First-principles data

We ran r²SCAN+rVV10 on (cyclopentadienyl)tris(dimethylamido)hafnium adsorbed on a full inhibitor layer of butyl(dimethylamino)dimethylsilane (bound by SiMe2(nBu)(NMe2) + H* → SiC6H15* + C2H7N; 2.5 per nm²), less one molecule per cell, on a-HfO2 (6.7 OH/nm²) (1.19 nm² cell) (remark: one patch of a glass that a learned potential made) and found that its d(C_ads–H_surf), shortest is 2.52 angstrom, its z-position of the precursor Hf relative to the top heavy atom of the undisturbed layer is 1.1 angstrom and its q_Bader of the adsorbed molecule is 0.02 e.

When an extra Mo atom in amorphous La2O3 (mean over cells' lowest sites) is calculated with r2SCAN (remark: not checked against measurements; a learned potential made the glass; charge or spin leaves the guest in some cells), the (+/3+) charge transition level above the VBM is 2.88 eV.

We ran transition-state theory on rev-vdW-DF2//r²SCAN+rVV10 on MoO2Cl2 adsorbed on a full inhibitor layer of butylphosphonic acid (bound by BuPO3H2 → PC4H10O3* + ½ H2; 5.9 per nm²), less one molecule per cell, on clean Mo(110) (1.54 nm² cell) (remark: not checked against measurements; the adsorbed precursor has a lower state, perhaps behind a barrier; the adsorbed precursor is ionized, so this holds only at about one per cell; the reference layer relaxed to a lower form; with estimated vibrations) and found that its Arrhenius activation energy Ea,des for desorption of the intact molecule, T = 400 °C is 0.81 eV, its log10 of the first-order rate constant for molecular desorption in s⁻¹ at 250 °C is 8.6, its log10 of the first-order rate constant for molecular desorption in s⁻¹ at 400 °C is 10.4 and its log10 of the first-order rate constant for molecular desorption in s⁻¹ at 550 °C is 11.4.

When polar orthorhombic (Pca21) ZrO2 with La on 3.12% of the cation sites and Ta on 3.12% of the cation sites (stress-free, one quasi-random Zr30LaTaO64 cell, uniform polarization reversal through the tetragonal structure) is calculated with PBEsol (remark: the same calculation in r2SCAN+rVV10 missed its lab check; real films switch at far lower fields), the Ec (intrinsic, max. path slope, forward) is 9.7 MV/cm and the Ec (intrinsic, max. path slope, backward) is 10.0 MV/cm.